Computed values

## non-crystalline InGaZnO$_{4}$ formed by cooling at 270 kelvin per picosecond, Zn atom (bonded to 4 O at 1.92 to 2.15 Å), pristine structure from quench run 1
HSE06 on r²SCAN geometries results
remark: such values missed their lab check; a learned potential made the glass
⁶⁷Zn quadrupole coupling C_Q (eQV_zz/h): 27.9 MHz